Computed values

| compound | space group | functional | result | experimental value |
|---|---|---|---|---|
| orthorhombic NaLi3I4 | Pca21 | r²SCAN | mass density 3.24 g/cm^3; formation energy with respect to competing phases 21 meV per atom; cohesion energy 2.75 eV per atom | - |
| tetragonal LaRhSi3 | I4mm | r²SCAN | mass density 6.01 g/cm^3; formation energy with respect to competing phases -58 meV per atom; cohesion energy 5.54 eV per atom; total DOS at the Fermi energy 0.36 per eV per atom | - |
| monoclinic NH2Cl | P21 | r2SCAN+D4 | mass density 1.47 g/cm^3; formation energy with respect to competing phases 443 meV per atom | - |
| monoclinic Sn2OF2 | C2/m | rev-vdW-DF2 | mass density 5.12 g/cm^3; formation energy with respect to competing phases -8 meV per atom | density 5.11 g/cm³ (single crystal, measured density) |
| triclinic BaSb2Se2S2 | P-1 | r²SCAN | mass density 4.42 g/cm^3; formation energy with respect to competing phases 37 meV per atom; cohesion energy 3.51 eV per atom | - |
| triclinic Tc2SeS3 | P-1 | r²SCAN | mass density 5.17 g/cm^3; formation energy with respect to competing phases 21 meV per atom; cohesion energy 4.67 eV per atom | - |
| ThAsS | P4/nmm | r2SCAN+rVV10 | mass density 8.41 g/cm^3; formation energy with respect to competing phases 19 meV per atom; cohesion energy 5.95 eV per atom; total DOS at the Fermi energy 0.33 per eV per atom | - |
| trigonal ScHfTi2N4 | P3m1 | r²SCAN | mass density 7.44 g/cm^3; formation energy with respect to competing phases 37 meV per atom; cohesion energy 6.85 eV per atom; total DOS at the Fermi energy 0.33 per eV per atom | - |
| Tl4AgTe2I | I4/mcm | r2SCAN+rVV10 | mass density 8.56 g/cm^3; formation energy with respect to competing phases 69 meV per atom; cohesion energy 2.70 eV per atom | - |
| orthorhombic K2PdSe2 | Immm | optB86b-vdW | mass density 4.27 g/cm^3; formation energy with respect to competing phases -60 meV per atom | - |
| tetragonal BaGa2Te4 | I-4 | r2SCAN+rVV10 | mass density 5.17 g/cm^3; formation energy with respect to competing phases 62 meV per atom; cohesion energy 3.48 eV per atom | - |
| orthorhombic Nb3B4 | Immm | r²SCAN | mass density 7.30 g/cm^3; cohesion energy 7.13 eV per atom; total DOS at the Fermi energy 0.277 per eV per atom | density 7.3 g/cm³ |
| hexagonal BaAlSi | P-6m2 | r²SCAN | mass density 3.82 g/cm^3; formation energy with respect to competing phases -30 meV per atom; cohesion energy 3.90 eV per atom; total DOS at the Fermi energy 0.46 per eV per atom | - |
| orthorhombic SrPtBi | Pnma | r2SCAN+rVV10 | mass density 10.63 g/cm^3; formation energy with respect to competing phases -30 meV per atom; cohesion energy 4.41 eV per atom; total DOS at the Fermi energy 0.49 per eV per atom | - |
| hexagonal CeCoSi | P-62m | r²SCAN | mass density 7.61 g/cm^3; formation energy with respect to competing phases 102 meV per atom; cohesion energy 5.00 eV per atom; total DOS at the Fermi energy 0.43 per eV per atom | - |
| tetragonal KAlTe2 | I4/mcm | r2SCAN+rVV10 | mass density 4.21 g/cm^3; formation energy with respect to competing phases -85 meV per atom; cohesion energy 3.37 eV per atom | - |
| Ca2RhH7 | Imm2 | r²SCAN | mass density 2.56 g/cm^3; cohesion energy 3.10 eV per atom | - |
| monoclinic Rb2PbGeBr6 | Pc | r²SCAN | mass density 4.35 g/cm^3; formation energy with respect to competing phases 6 meV per atom; cohesion energy 2.94 eV per atom | - |
| tetragonal Ca2YbIn2H2 | I4/mmm | r²SCAN | mass density 5.36 g/cm^3; formation energy with respect to competing phases 11 meV per atom; cohesion energy 2.87 eV per atom; total DOS at the Fermi energy 0.38 per eV per atom | - |
| tetragonal NaLi2Sb | I-4m2 | r²SCAN | mass density 3.27 g/cm^3; formation energy with respect to competing phases 33 meV per atom; cohesion energy 2.36 eV per atom | - |
| tetragonal Cs3AuCdH4 | I4/mcm | r2SCAN+rVV10 | mass density 4.59 g/cm^3; cohesion energy 2.08 eV per atom | - |
| hexagonal K4LiTa3O10 | P63mc | r²SCAN | mass density 4.99 g/cm^3; formation energy with respect to competing phases 69 meV per atom; cohesion energy 5.87 eV per atom | - |
| BaCdTe2 | I4/mcm | r2SCAN+rVV10 | mass density 6.33 g/cm^3; formation energy with respect to competing phases 26 meV per atom; cohesion energy 3.44 eV per atom | - |
| perovskite BaSnO3 | - | r2SCAN+rVV10 | mass density 7.23 g/cm^3; formation energy with respect to competing phases -41 meV per atom; cohesion energy 5.41 eV per atom | density 7.24 g/cm³ (cubic, 298 K) |